{"formula": "NbW3Se6Te2", "sg": "P-6m2", "xc": "r2SCAN", "remark": "doubtful: the average over energy may be far from the value at the Fermi level itself, and can even change the other way", "DOS near E_F (about ±0.4 eV) [states/eV per atom]": 0.252}
{"formula": "CFeGaSc2", "sg": "P4/mmm", "xc": "HSE06", "lowest zone-centre optic mode frequency (negative when imaginary) [cm-1]": 57.46}
{"formula": "Nb2W4C3N3", "sg": "P3m1", "xc": "r2SCAN", "unit-cell edge length a [Å]": 2.926, "unit cell dimension c [Å]": 17.16, "density [g/cc]": 13.04, "mean nearest-neighbour distance [Å]": 2.179}
{"formula": "HfTaZr", "sg": "Imma", "xc": "r2SCAN", "remark": "doubtful", "total energy with respect to the P3m1 structure [meV per atom]": 179.9}